PBE+D3 run on ordered AlP0.5Sb0.5 [R3m, #160], (11-20) surface, 8.3 Å slab finished: ionization potential = 5.10 eV
PBE run on zirconia, (100) film, ~9 Å thick, outermost Zr replaced by Sn finished: ionization potential = 5.75 eV
WC run on lonsdaleite germanium, (10-10) surface, 13.9 Å film with H-terminated surfaces finished: ionization potential = 4.15 eV
HSE06 run on BiScSeTe2, sheet finished: ionization potential = 5.66 eV